Ta$_2$NbC$_3$ (Immm), -3.6% uniaxial deformation along [100] by PBEsol → volume 10.8 Å³/atom
MgZnO2 (Pmn21), -0.8% uniaxial strain along [001] by rigid-ion Morse (force field) → lowest optical phonon at the zone centre (negative if imaginary) 70.62 cm⁻¹